First-principles data

## unsupported 5-cation-layer HfO2 (201) slab cleaved from the antipolar Pbca phase, indices in the a, b, c = 10.0, 5.2, 5.0 Å setting, adsorbate-free
r2SCAN+rVV10 results
remark: not checked against measurements; it may have no barrier to the lower form; only metastable
layer-averaged cation Bader charge (cation layer 1, numbered from the side with the higher vacuum level): 2.58 e
layer-averaged cation Bader charge (cation layer 2, numbered from the side with the higher vacuum level): 2.64 e
layer-averaged cation Bader charge (cation layer 3, numbered from the side with the higher vacuum level): 2.66 e
layer-averaged cation Bader charge (cation layer 4, numbered from the side with the higher vacuum level): 2.64 e
layer-averaged cation Bader charge (cation layer 5, numbered from the side with the higher vacuum level): 2.58 e